Simulation summary

Within ωB97M-V//r2SCAN+rVV10, the reaction O-[C3H9Si]* + Mn(iPr-amd)2 → O-Mn(iPr-amd)* + [C3H9Si]iPr-amd (Mn(iPr-amd)2 = bis(N,N'-diisopropylacetamidinato)manganese) at a full inhibitor layer of (dimethylamino)trimethylsilane (bound by SiMe3(NMe2) + H* → SiC3H9* + C2H7N; 2.8 per nm²), less one molecule per cell, on amorphous SiO₂ with 4.1×10¹⁴ OH/cm² (in-plane cell area 1.45 nm²) (remark: not checked against measurements; one patch of a glass that a learned potential made; the slab has a lower form) is found to have an energy change of reaction from isolated reactants to adsorbed products of -0.08 eV and a reaction energy including product desorption, relative to the separated reactants of 0.54 eV.
Within optB88-vdW//r2SCAN+rVV10, the reaction Hf(OtBu)4 → C16H35HfO4* + H* (by C-H scission, with the H going to the surface's N; Hf(OtBu)4 = tetrakis(tert-butoxo)hafnium) on clean TiN(100) (in-plane cell area 1.78 nm²) (remark: r2SCAN+rVV10 missed its lab check on barriers) is found to have an activation barrier relative to the adsorbed state of 1.39 eV and an E_TS relative to the separated reactants of -2.07 eV.
Dicarbonyl(cyclopentadienyl)(ethyl)ruthenium adsorbed on a full inhibitor layer of aniline (bound by aniline → C6H6N* + ½ H2; 5.4 per nm²), less one molecule per cell, on bare Cu(111) (1.48 nm² cell) was studied in optB88-vdW//r2SCAN+rVV10 (remark: not checked against measurements), where its energy change on adsorption of the intact molecule (negative if bound) equals -0.75 eV.
The reaction MoOCl4 → MoOCl3* + Cl* on aminated monoclinic HfO2(001), with 3.8 bridging NH2 and 3.8 bridging OH per nm² (1.06 nm² cell) was studied in HSE06-D3(BJ)//r2SCAN+rVV10 (remark: not checked against measurements; the slab has a lower form), where its energy change of reaction from isolated reactants to adsorbed products equals -1.89 eV.
Within r2SCAN+rVV10, a full inhibitor layer of 1,2-ethanedithiol (bound by ethanedithiol → C2H5S2* + ½ H2) on bare (110) face of tungsten (1.48 nm² periodic slab, molecular surface concentration 3.4 nm⁻²) (remark: a denser layer of further products may form) is found to have a work function of 2.53 eV.
Within transition-state theory on r2SCAN+rVV10, the reaction TaCl5 → TaCl4* + Cl* at a full inhibitor layer of (dimethylamino)trimethylsilane (bound by SiMe3(NMe2) → SiC5H14N* + ½ H2; 1.9 per nm²), less one molecule per cell, on bare Ru(0001) (1.57 nm² cell, gas at 10 Pa) (remark: not checked against measurements; an unconfirmed saddle; with estimated vibrations) is found to have an activation energy of the reaction from the adsorbed state, from the local Arrhenius slope at 400 °C of 0.30 eV, a log10(ν / s⁻¹) of the reaction out of the adsorbed state at 400 °C of 13.2, a common logarithm of the forward reaction rate coefficient (per second, from the adsorbed state) at 400 °C of 11.0, a log10 of the reverse rate constant in s⁻¹ at 400 °C of 10.1 and a log10(r_fwd / s⁻¹) per site at 400 °C, reverse reaction neglected of 4.0.